Computed values

Mg1 Pt4 Ti3 in R-3m
functional: PBEsol
cell volume per atom: 15.7 Å3/atom